At the r2SCAN+SOC level, a neutral Ir vacancy in Ca2IrAgC (space group P4/mmm) (30-atom cell, from the pure elements) (remark: doubtful: it includes the strain energy of another functional's geometry) shows an E_f of 3.8 eV.

At the MACE-MPA-0 (machine-learned potential) level, a neutral Se vacancy (V_Se) (site 2 of 2) in Pt3S2Se2Te2 (space group P3m1, no. 156) (36-atom supercell, referenced to the pure elements) (remark: doubtful: it includes the strain energy of another functional's geometry) shows an E_f of 1.6 eV.

According to PBEsol, a neutral Al vacancy (V_Al) (site 3 of 3) in Al6As5P (space group P-4m2, no. 115) (48-atom supercell, referenced to the pure elements) (remark: doubtful: the cell, or its vacuum, may be too small for this result) has an E_f of 3.4 eV.

At the LDA level, a neutral Se vacancy (V_Se) (site 1 of 4) in Mo3S4Se4Ti (space group P3m1, no. 156) (36-atom supercell, referenced to the pure elements) (remark: doubtful: it includes the strain energy of another functional's geometry) shows an E_f of 3.1 eV.

At the r2SCAN+SOC level, a neutral Hf vacancy (V_Hf) (site 2 of 2) in Hf2Mo3N6Ti (space group P1, no. 1) (36-atom supercell, referenced to the pure elements) (remark: doubtful: it includes the strain energy of another functional's geometry) shows an E_f of 3.8 eV.

According to OFR2, a neutral Ge vacancy (V_Ge) (site 3 of 3) in GeSi (space group C2, no. 5) (Ge-rich limit, 30-atom supercell) (remark: doubtful: it includes the strain energy of another functional's geometry) has an E_f of 3.4 eV.

According to PBEsol, neutral Co on the Mn site (Co_Mn) in CoMnRhZn (space group F-43m, no. 216) (32-atom supercell, referenced to the pure elements) has an E_f of 0.4 eV.

At the HSE06 level, a neutral Mo vacancy (V_Mo) in MoN4Ta2W (space group P2/m, no. 10) (32-atom supercell, referenced to the pure elements) (remark: doubtful: it includes the strain energy of another functional's geometry) shows an E_f of 0.7 eV.

At the r2SCAN level, neutral Ge on the Mg site (Ge_Mg) in Ag2GeMgTe4 (space group I-42m, no. 121) (32-atom supercell, referenced to the pure elements) shows an E_f of 2.6 eV.

At the r2SCAN level, a neutral Hf vacancy (V_Hf) in hafnium nitride (HfN) (space group P6_3/mmc, no. 194) (Hf-rich limit, 36-atom supercell) shows an E_f of 3.6 eV.

According to HSE06, a neutral potassium-on-rubidium antisite defect in ordered Rb0.5K0.5CdAs (space group #164) (24-atom supercell, elemental reference states) (remark: doubtful: it includes the strain energy of another functional's geometry) has an E_f of 0.0 eV.

At the r2SCAN+rVV10+SOC level, a neutral Al vacancy (V_Al) (site 8 of 9) in Al9CuNiPt4 (space group Cm, no. 8) (45-atom supercell, referenced to the pure elements) (remark: doubtful: it includes the strain energy of another functional's geometry) shows an E_f of 2.3 eV.

According to PBEsol, a neutral Zn vacancy (V_Zn) in wurtzite zinc sulfide (space group P6_3mc, no. 186) (S-rich limit, 36-atom supercell) (remark: doubtful) has an E_f of 2.4 eV.

At the r2SCAN level, neutral Zn on the In site (Zn_In) in InS3YZn (space group Cmcm, no. 63) (36-atom supercell, referenced to the pure elements) (remark: doubtful: the cell's symmetry or starting geometry may have kept it from a lower structure) shows an E_f of 1.6 eV.

At the vdW-DF-cx level, a neutral H interstitial in CaY2Ag6 (space group P6/mmm) (27-atom cell, from the pure elements) (remark: doubtful: it includes the strain energy of another functional's geometry) shows an E_f of -0.3 eV.

According to PET-OMAD-S (machine-learned potential), a neutral Al-on-Ge antisite in YRhAl4Ge2 (space group R-3m) (32-atom cell, from the pure elements) has an E_f of 1.4 eV.

At the TPSS level, a neutral Ca vacancy (V_Ca) (next to 10 Ca and 2 Mg) in Ca5Mg (space group P-62m, no. 189) (Mg-rich limit, 36-atom supercell) (remark: doubtful: it includes the strain energy of another functional's geometry) shows an E_f of 1.1 eV.

At the MACE-MPA-0 (machine-learned potential) level, a neutral I vacancy (site 1 of 3) in a sheet of HgI2 (24-atom cell, Hg-rich) shows an E_f of 0.5 eV.

At the r2SCAN+D4 level, a neutral Ga interstitial in Sr2Au4Ga3Al (space group P-4m2) (30-atom cell, from the pure elements) (remark: doubtful: it includes the strain energy of another functional's geometry) shows an E_f of 1.3 eV.

At the PBEsol level, a neutral S vacancy (V_S) (site 2 of 3) in S3Se3Te2Zn8 (space group P3m1, no. 156) (48-atom supercell, referenced to the pure elements) shows an E_f of 3.8 eV.

According to vdW-DF-cx, a neutral Zn vacancy in RuCuZn2 (space group P4/mmm) (32-atom cell, from the pure elements) (remark: doubtful: it includes the strain energy of another functional's geometry) has an E_f of 2.8 eV.

According to rev-vdW-DF2, neutral Pt on the Al site (Pt_Al) in AlPt6Sc (space group P4/mmm, no. 123) (32-atom supercell, referenced to the pure elements) (remark: doubtful: it includes the strain energy of another functional's geometry) has an E_f of 3.4 eV.

At the vdW-DF2 level, a neutral Si vacancy (V_Si) (6-fold site) in Au2Si3Y2 (space group P2_1/m, no. 11) (28-atom supercell, referenced to the pure elements) (remark: doubtful: it includes the strain energy of another functional's geometry) shows an E_f of -0.7 eV.

At the HSE06 level, neutral N at an interstitial site (N_i) in Al2CuMo (space group Cmmm, no. 65) (32-atom supercell, referenced to the pure elements) (remark: doubtful: it includes the strain energy of another functional's geometry) shows an E_f of 0.2 eV.

According to MACE-MPA-0 (machine-learned potential), a neutral As vacancy (V_As) (5-fold site) in neptunium diarsenide (NpAs2) (space group P4/nmm, no. 129) (Np-rich limit, 24-atom supercell) has an E_f of 1.0 eV.

According to PET-OMat-S (machine-learned potential), a neutral Sr vacancy (V_Sr) in GaSiSr (space group I4_1md, no. 109) (30-atom supercell, referenced to the pure elements) has an E_f of 2.7 eV.

At the SCAN+rVV10 level, a neutral Ga vacancy (site 1 of 7) in Ga7BAs4Sb4 (space group P1) (32-atom cell, from the pure elements) (remark: doubtful: it includes the strain energy of another functional's geometry) shows an E_f of 1.7 eV.

At the HSE06 level, neutral In on the Al site (In_Al) (next to 4 P) in Al2In5N2P5 (space group Imm2, no. 44) (28-atom supercell, referenced to the pure elements) (remark: doubtful: it includes the strain energy of another functional's geometry) shows an E_f of 0.9 eV.

At the r2SCAN level, a neutral Fe vacancy in Fe2CoSnN (space group P4/mmm) (30-atom cell, from the pure elements) (remark: doubtful) shows an E_f of 0.0 eV.

According to r2SCAN+D3(BJ), neutral S on the Se site (S_Se) (site 7 of 7) in SSe7Sn2Ti2 (space group P3m1, no. 156) (36-atom supercell, referenced to the pure elements) has an E_f of -0.3 eV.

At the HSE06 level, neutral Ni on the Ir site (Ni_Ir) in IrNiScY (space group F-43m, no. 216) (32-atom supercell, referenced to the pure elements) (remark: doubtful: it includes the strain energy of another functional's geometry) shows an E_f of 1.5 eV.

According to PET-OMat-S (machine-learned potential), a neutral Pu vacancy (4-fold site) in Pu3Al (space group P4mm) (32-atom cell, Al-rich) has an E_f of 0.8 eV.